Simulation summary

hexagonal BaLaTe2 (barium lanthanum telluride) (space group P63/mmc), neutral lanthanum vacancy, 32-atom cell | DFT-r2SCAN | mean outward NN displacement Δr around the defect 0.027 Å | largest displacement of a host atom 0.057 Å
orthorhombic intermetallic Au3Ag (space group Cmmm) | HISS | volume per atom 18 Å³/atom
hexagonal Ba2Ag2AsSb (space group P-6m2), germanium-for-arsenic substitution, 1 in 4 | AM05 (remark: doubtful: it includes the strain energy of another functional's geometry) | ΔE_sub 1.1 eV
monoclinic WAlO4 (tungsten aluminum oxide) (space group C2/m) | DFT-HSE06 | computed band gap 2.4 eV